Simulation summary

| formula | case | method | shortest Mn–O(ligand) bond length [angstrom] | longest Mn–O(L) distance [angstrom] | shortest Mn–O_w bond distance [angstrom] | longest Mn–O(aqua) distance [angstrom] |
|---|---|---|---|---|---|---|
| [Mn(NO3)2(H2O)4](aq) | pentagonal bipyramidal, sextet, ligand bound by 3 O; ligand, in any protonation state: nitrate | B3LYP-D4/C-PCM with no outer waters | 2.319 | 2.413 | 2.195 | 2.258 |